Computed values

PBEsol gives tetragonal Y3Ge2F [P-4m2] an enthalpy of formation of -1.29 eV atom⁻¹.